DFT results

At the LAK on r2SCAN geometries level, an O atom (neighbours Ga at 1.87 Å (which has 4 O), In at 2.15 Å (5 O), In at 2.26 Å (5 O), In at 2.27 Å (5 O); 2.49 Å from the defect) at interstitial H (charge -1; as H on metal; nearest metals In at 1.9 Å, In at 2.1 Å, In at 2.8 Å, In at 2.8 Å and Zn at 2.9 Å) in amorphous InGaZnO4 of low density (4.75 g/cm³) (remark: such values missed their lab check; a learned potential made the glass; the structure isn't a minimum in HSE06; usually not the lowest form at this charge) shows a quadrupole coupling C_Q of ¹⁷O of 1.67 MHz and a field-gradient asymmetry η of 0.80.

According to HSE06-D3(BJ)//r2SCAN+rVV10, the etch step (*O)3Si(OCH3) + HF(g) + H2O(g) → (*O)2SiF(OCH3) + *OH + H2O(g) (HF breaking the Si-O back bond, with H2O as the proton's relay) on hydroxylated α-cristobalite SiO2(101) (4.9 OH/nm², single silanols) (1.63 nm² cell) has a calculated gap of the thin slab with its surface states (before the step) of 7.31 eV, a highest occupied level of the slab (before the step, relative to vacuum) of -8.57 eV, a lowest unoccupied level of the slab (before the step, relative to vacuum) of -1.26 eV, a calculated gap of the thin slab with its surface states (after the step, with any gaseous product gone) of 7.47 eV, a highest occupied level of the slab (after the step, with any gaseous product gone, relative to vacuum) of -8.68 eV and a lowest unoccupied level of the slab (after the step, with any gaseous product gone, relative to vacuum) of -1.21 eV.

According to transition-state theory on rev-vdW-DF2//r2SCAN+rVV10, the reaction MoO2Br2 → MoOBr2(H)* + O* (in which its Mo-O bond parts, with what it took from the surface in brackets) on Si(100)-(2×1):H with one H per dimer atom (1.18 nm² cell, gas at 10 Pa) (remark: this method missed its lab check on sticking probabilities) has a log10 of the net rate per site in s⁻¹, ignoring competing reactions (150 °C) of -6.9, a log10 of the net rate per site in s⁻¹, ignoring competing reactions (250 °C) of -5.8, a log10 of the net rate per site in s⁻¹, ignoring competing reactions (350 °C) of -5.3 and a log10 of the net rate per site in s⁻¹, ignoring competing reactions (450 °C) of -6.0.

At the transition-state theory on HSE06-D3(BJ)//r2SCAN+rVV10 level, the reaction O-[C5H13O2Si]* + Hf(MeCp)2Me(OMe) → O-Hf(MeCp)2(OMe)* + [C5H13O2Si]Me* (Hf(MeCp)2Me(OMe) = methoxo(methyl)bis(methylcyclopentadienyl)hafnium) at a full inhibitor layer of trimethoxy(propyl)silane (bound by Si(nPr)(OMe)3 + H* → SiC5H13O2* + CH4O; 2.5 per nm²), less one molecule per cell, on a-HfO2 with an OH site density of 6.7 sites/nm² (1.19 nm² cell, gas at 10 Pa) (remark: not checked against measurements; a spectator ligand has slipped on or left its metal; an unconfirmed saddle; one patch of a glass that a learned potential made; the product can fall back, so it assumes a further step that takes 1 s; with estimated vibrations) shows a log10 of the net rate per site in s⁻¹, ignoring competing reactions (150 °C) of -17.8, a log10 of the net rate per site in s⁻¹, ignoring competing reactions (250 °C) of -17.6 and a log10 of the net rate per site in s⁻¹, ignoring competing reactions (350 °C) of -17.5.

According to rev-vdW-DF2, BH2 on the (111) surface of molybdenum has a net Bader charge on the adsorbate of -0.78 e, a work function change on adsorption (one adsorbate per 1.2 nm²) of 0.01 eV and a highest harmonic wavenumber of the adsorbate of 1928 cm-1.